First-principles data

Calculations on SiCl4 on free-standing single-layer h-BN (intact molecule, surface coverage 0.74 nm^-2) with r2SCAN+rVV10 yield a shortest nonbonded distance from Cl of the adsorbed species to B of the substrate surface of 3.56 angstrom and a largest change in d(Si–Cl) from the free to the adsorbed molecule of 0.001 angstrom.